Computed values

- clean (111) surface of copper, iodoethane adsorbed, at a gas pressure of 10 Pa, in a 0.88 nm² simulation cell: transition-state theory on rev-vdW-DF2//r²SCAN+rVV10 (remark: this method missed its lab check on desorption) log10 of the fractional coverage of physisorbed or chemisorbed intact molecules in equilibrium with the gas at 250 °C, not counting reactions -6.2